Computed values

optB88-vdW//r2SCAN+rVV10 predicts that the reaction O-H* + HfCp(OMe)3 → O-Hf(OMe)3* + CpH (HfCp(OMe)3 = (cyclopentadienyl)trimethoxohafnium) on monoclinic ZrO₂(1̄11), hydroxylated (4.5 bridging OH per nm²) (1.33 nm² of surface per supercell) (remark: not checked against measurements) has a reaction energy (from the separated reactants to the adsorbed products) of -3.26 eV, a reaction energy (from the separated reactants to the separated products) of -2.51 eV and a desorption energy of the gaseous product of 0.75 eV.
a collision-limit estimate on PBE0-D3(BJ) gives the gas-phase reaction Pd(MeCp)2 → Pd(MeCp) + MeCp (remark: not checked against measurements; a ground state's spin is unsure) a log10 of an upper bound on the high-pressure rate constant in s⁻¹ (200 °C) of -6.0, a log10 of an upper bound on the high-pressure rate constant in s⁻¹ (300 °C) of -1.4 and a log10 of an upper bound on the high-pressure rate constant in s⁻¹ (400 °C) of 1.8.
HSE06 gives the carbon-phosphorus pair (C_Si–P_Si) in low quartz (SiO₂) (charge 0, spin 1/2, about C1 symmetry, nucleus: O with 1 C at 1.35 Å and 1 Si at 1.61 Å, 1.35 Å from the atom with the most spin) (remark: this charge is never the stable one) a net p spin on the atom (in its PAW sphere) of 0.055 electrons.
ωB97X-V gives an intermediate in the gas-phase oxidative addition of H₂ to Ni(CO)₃ to give NiH₂(CO)₃ (singlet spin state, old bonds retained alongside the new) a total Hirshfeld charge on the first reactant's atoms of -0.06 e.
harmonic transition-state theory on RPBE//rev-vdW-DF2 gives the surface reaction CH₃NH_ads → CH₃_ads + NH_ads at the Si/Ti-terminated (0001) surface of Ti₅Si₃ (remark: its magnetic state may differ from rev-vdW-DF2's; the program warned about an electronic state) a log10 of the forward rate constant in s⁻¹ (200 °C) of 5.1, a log10 of the forward rate constant in s⁻¹ (300 °C) of 6.6, a log10 of the forward rate constant in s⁻¹ (400 °C) of 7.6 and a log10 of the backward rate constant in s⁻¹ (300 °C, per site at unit coverages) of -9.7.
r2SCAN + T-matrix and Boltzmann transport gives chlorine on the nitrogen site (Cl_N) in cubic BN (net charge +2 per defect, number density 1 x 10^20/cm^3, scattering by free charge carriers excluded) (remark: this method missed its lab check on dopants that give free carriers) a mean phonon-defect scattering rate from the mass change alone (3 THz) of 0.069 ns⁻¹, a mean phonon-defect scattering rate from the mass change alone (4 THz) of 0.24 ns⁻¹, a mean phonon-defect scattering rate from the mass change alone (6 THz) of 1.5 ns⁻¹, a mean phonon-defect scattering rate from the mass change alone (8 THz) of 7.0 ns⁻¹, a mean phonon-defect scattering rate from the mass change alone (12 THz) of 99 ns⁻¹ and a mean phonon-defect scattering rate from the mass change alone (16 THz) of 82 ns⁻¹.
HSE06 on r2SCAN geometries gives an O atom (bonded to 2 In, 1 Ga and 1 Zn; 3.13 Å from the defect) at an O vacancy (charge 0; the missing O was bonded to 1 In, 1 Ga and 1 Zn; nearest metals Zn at 1.6 Å, Ga at 1.9 Å, In at 1.9 Å, Ga at 2.6 Å and Ga at 3.0 Å) in amorphous InGaZnO4 (remark: such values missed their lab check; a learned potential made the glass) a quadrupole coupling C_Q of ¹⁷O of -1.71 MHz.
RPBE-D3//r2SCAN+rVV10 predicts that SnF4 adsorbed on hydroxylated α-Al2O3(0001), with 15.3 bridging OH per nm² (coverage 0.73 per nm², reacted: split into SnOHF3 (with OH from the surface, on O) and F (on Al), 1 Sn-F bond opened) (remark: not checked against measurements; other products may be lower) has a reactive adsorption energy from the gas (negative if exothermic) of -1.98 eV.
ωB97M-V//ωB97X-D3(BJ) gives the gas-phase dissociative ionization e⁻ + Ge(SMe)4 → Ge(SMe)3 + SMe⁺ + 2 e⁻ (remark: not checked against measurements) a thermochemical threshold energy at 0 K of 12.30 eV.
r2SCAN gives an unsupported Ø 1.53 nm nanowire with [110] axial orientation, made of IrAl [Pm3̄m, #221] (58 atoms/cell, cell formula Al₂₉Ir₂₉) (remark: this method missed its lab check on elements' work functions; magnetic here, unlike the bulk, perhaps spuriously) a work function of 4.49 eV.
ωB97X-D3(BJ) gives gaseous InI2 (name: indium diiodide) a In-I distance (center to ligand) of 2.649 Å and a I-In-I angle of 120 degrees.
DD-RSH-CAM predicts that nitrogen at an interstitial site (Nᵢ) in 4H-SiC (remark: a lower state may be missing; this method missed its lab check) has a transition level above valence band (+1/0) of 1.09 eV, a transition level below conduction band (+1/0) of 2.25 eV, a transition level above valence band (0/-1) of 2.22 eV and a transition level below conduction band (0/-1) of 1.11 eV.